Simulation summary

## clean Co(0001) surface, surface Co atom (bonded to 9 Co, and to Cl and W of the adsorbate; 0.2 Å above the adsorbate-free surface's top heavy atom; one of 3 alike) beside intact adsorbed WCl5, coverage 1.19 per nm²
r2SCAN ΔSCF on r2SCAN+rVV10 geometries results
remark: its lab check passed, but had no case like this; its calibration, in a metal, may not carry over; about the mean of a spin-split line
Co 2p3/2 core-level binding energy (CLBE, Fermi-level reference, aligned to one measured peak): 778.28 eV

## bare CoSi2(111), ending in a Si-Co-Si trilayer, surface Co atom (bonded to 7 Si, and to I of the adsorbate; 0.5 Å below the adsorbate-free surface's top heavy atom; one of 3 alike) beside reacted SiI4 (split into I2Si (on Co and Si) and 2 × I (on Co and Si)), coverage 0.91 per nm²
r2SCAN ΔSCF on r2SCAN+rVV10 geometries results
remark: its lab check passed, but had no case like this; its calibration, in a metal, may not carry over; other products may be lower
Co 2p3/2 core-level binding energy (CLBE, Fermi-level reference, aligned to one measured peak): 778.42 eV

## clean α-Al2O3(0001) slab, Co atom (bonded to 5 C and Co) of intact adsorbed dicobalt hexacarbonyl tert-butylacetylene, coverage 0.73 per nm²
HSE06 ΔSCF on r2SCAN+rVV10 geometries results
remark: its lab check passed, but had no case like this; its calibration, in a metal, may not carry over; a bond of the surface opens; less sure for a transition metal in a compound
Co 2p3/2 binding energy (referenced to the vacuum level of the adsorbate-free surface, calibrated to one measured line): 786.66 eV

## clean Pt(111) surface, Co atom (in C11H10Co2O5; bonded to 4 C, and to 2 Pt of the surface) of the adsorbed product of the step CCTBA → CO* + C11H10Co2O5* (CCTBA dissociates at its Co-C bond), coverage 0.94 per nm²
PBEsol ΔSCF on r2SCAN+rVV10 geometries results
remark: its lab check passed, but had no case like this; the program warned about the relaxation's electronic state; its calibration, in a metal, may not carry over; the product may have lower forms; less sure for a transition metal in a compound
Co 2p3/2 core-level binding energy (CLBE, Fermi-level reference, aligned to one measured peak): 778.92 eV

## clean W(110) surface, Co atom (bonded to 7 C, and to W of the surface) of intact adsorbed CoCp(CO)2, coverage 0.88 per nm²
r2SCAN ΔSCF on r2SCAN+rVV10 geometries results
remark: its lab check passed, but had no case like this; its calibration, in a metal, may not carry over; at best metastable, as a reacted form is lower; less sure for a transition metal in a compound
Co 2p3/2 core-level binding energy (CLBE, Fermi-level reference, aligned to one measured peak): 779.26 eV